Simulation summary

1. magnesium hafnate [R-3, rhombohedral], (10-14)-oriented surface: r2SCAN+rVV10 specific surface energy 1.39 J m-2